| Crystal | Space group | Functional | E_form [eV per atom] | experimental value |
|---|---|---|---|---|
| CaCoNiAs2 | I-4m2 | PBEsol | -0.66 | - |
| monoclinic NaLi2Bi3S6 | C2/m, monoclinic | optB88-vdW | -0.98 | - |
| monoclinic AlGaBP3 | Pm, monoclinic | SevenNet-0+D3(BJ) (machine-learned potential) | -0.30 | - |
| monoclinic GeHfSiO6 | P2, monoclinic | PBEsol | -2.50 | - |
| β-tin-type InSb | I-4m2 | MACE-MPA-0 (machine-learned potential) | 0.00 | InSb (zincblende, F-43m): formation enthalpy = -30.5 kJ/mol, or -0.158 eV/atom (300 K) |
| orthorhombic HfSnS4 | Imma, orthorhombic | PBE | -0.93 | - |
| cubic ordered Sn0.5Ge0.5 | F-43m, cubic | PBE | 0.02 | - |
| monoclinic Zr2Ti2NbN5 | C2/m, monoclinic | PET-MAD-S 1.6 (machine-learned potential) | -1.79 | - |